{"compound": "Ag2TiV2Se6", "space_group": "C2/m", "method": "r2SCAN", "mean Bader charge (Ag) [e]": 0.46, "mean Bader charge (Ti) [e]": 1.71, "mean Bader charge (V) [e]": 1.36, "mean Bader charge (Se) [e]": -0.89}